Compound	Space group	Case	Method	Remark	Energy of substitution [eV]
HfSnS3Se	No. 2	bromine-on-selenium substitution, site fraction 1/4	optB86b-vdW	doubtful: it includes the strain energy of another functional's geometry	-0.36
Bi2Al4O9	Pbam	Cr substituting for Al (4-fold site), 1 in 8	PBEsol	-	4.19
cubic SrTiO3	Pm-3m	H substituting for O, 1 in 24	MACE-MPA-0 (machine-learned potential)	-	3.90
double perovskite MgLa2PtO6	-	copper-on-magnesium substitution, site fraction 1/4	r2SCAN	-	5.04
Ni3Ti-type TiPt3	-	bismuth-on-titanium substitution (site 2 of 2), site fraction 1/12	MACE-MPA-0 (machine-learned potential)	-	3.39
Ca2Nb2O7	No. 227	potassium-on-calcium substitution, site fraction 1/8	r2SCAN	-	4.77
Rb2PdO2	Cmc21	Cs substituting for Rb (4-fold site), 1 in 12	LDA	doubtful: it includes the strain energy of another functional's geometry	0.17
Zr5AgSn3	No. 193	aluminum-on-silver substitution, site fraction 1/4	OFR2	doubtful: it includes the strain energy of another functional's geometry	-0.96
ScFe4Ga	No. 216	tungsten-on-scandium substitution, site fraction 1/4	PET-OMat-S (machine-learned potential)	-	1.06
L12 Ni3Sn	Pm-3m	Ag substituting for Ni, 1 in 24	PBEsol	-	0.80
RuPt12Pd3	No. 123	gold-on-platinum substitution (site 4 of 5), site fraction 1/24	SevenNet-l3i5 (machine-learned potential)	-	0.42
Hf2Nb2WC5	No. 160	phosphorus-on-carbon substitution (next to 6 Hf), site fraction 1/20	PBEsol	-	1.17